DFT results

WN (P3m1), neutral H_i center, N-rich limit, 36-atom supercell; DFT (LDA) (remark: doubtful: it includes the strain energy of another functional's geometry); formation energy -0.6 eV
TaSiAs (P4/nmm), neutral V_As center, (001) biaxial strain ε = +1%, 24-atom cell, relative to the pure elements; DFT-PBEsol; formation energy 2.9 eV
MgAl2 (Fd-3m), neutral Al-on-Mg antisite, 48-atom cell, Mg-rich; DFT-PBE (remark: doubtful: it includes the strain energy of another functional's geometry); formation energy 0.4 eV
TiSn2S3Se3 (P3m1), neutral O_i center, 36 atoms per supercell, pure elements as reference; MACE-MPA-0 (machine-learned potential) (remark: doubtful: it includes the strain energy of another functional's geometry); formation energy -0.3 eV
Ti3CN2 (P-3m1), neutral V_Ti center (next to 3 C and 3 N), 24 atoms per supercell, pure elements as reference; AM05 (remark: doubtful: it includes the strain energy of another functional's geometry); formation energy 6.1 eV
NaCl, neutral V_Cl center, Cl-rich limit, 54-atom supercell; DFT-PBEsol; formation energy 4.4 eV
SrCu5 (P6/mmm), neutral Sr vacancy, under +3% of biaxial strain in the (0001) plane, 36-atom cell, Sr-rich; MACE-MPA-0 (machine-learned potential); formation energy 2.4 eV
YVO4 (I4_1/amd), neutral v_Y center, 36 atoms per supercell, pure elements as reference; DFT-PBEsol; formation energy 15.9 eV
CdZn2Te3 (P3m1), neutral F_i center, 24 atoms per supercell, pure elements as reference; DFT-r2SCAN; formation energy -2.0 eV
SrAgAs (P63/mmc), neutral H interstitial, 24-atom cell, from the pure elements; PET-MAD-S 1.6+D3(BJ) (machine-learned potential); formation energy 0.9 eV
ordered Si0.875Ge0.125 (P-43m), neutral V_Si center (next to 4 Si), Ge-rich limit, 32-atom supercell; DFT-PBE (remark: doubtful: it includes the strain energy of another functional's geometry); formation energy 3.4 eV
CdZnSeTe (Cm), neutral Cd-on-Te antisite (site 2 of 3), 24-atom cell, from the pure elements; DFT-PBEsol; formation energy 2.6 eV